Computed values

According to transition-state theory on ωB97M-V//PBE0-D3(BJ) with Lindemann falloff, the gas-phase reaction Al(N(CH3)2)2(EtCp) → Al(cyclo[C(CH2CH2)CHCHCHCH])(N(CH3)2) + HN(CH3)2 (remark: this method missed its lab check on main-group rates; a bond opens before this saddle, over an unknown barrier) has an upper bound on the rate constant as log10(k/s⁻¹), 300 °C, 100 Pa N₂ of -2.2. At the LAK ΔSCF on r2SCAN geometries level, a Zn atom (neighbours O at 1.98, 2.00 and 2.05 Å; H at 1.62 Å; nearest metal Zn at 3.00 Å; 1.62 Å from the defect) at an O vacancy holding one H (charge -1; as H on metal; the missing O was bonded to 1 Ga and 2 Zn; nearest metals Ga at 1.5 Å, Zn at 1.7 Å, Zn at 1.8 Å, Zn at 2.7 Å and Ga at 3.3 Å) in a-InGaZnO (In:Ga:Zn = 1:3:6) (remark: not checked against measurements; a learned potential made the glass; metals trap two of the electrons, and in HSE06 such forms are almost never as stable as charge +1; without the cell's charged background, about 0.2 eV higher per unit of positive charge) shows a Zn 2p BE shift vs. mean Zn BE of the defect-free film of -0.09 eV. According to DD-RSH-CAM, Ge on Ba's site in rhombohedral BaTiO3 (space group R3m) (remark: a further charge may be stable) has a highest thermodynamically stable charge state of 2 e and a lowest stable charge state of 0.00 e. According to r²SCAN, interstitial Li in wurtzite BeO (space group P63mc) (charge +1) has a lithium–beryllium separation for the 4th to 6th closest neighbouring beryllium atoms of 2.18 angstrom and a k_stretch(Li–Be) for the 4th–6th nearest Be of 3.3 eV/Å².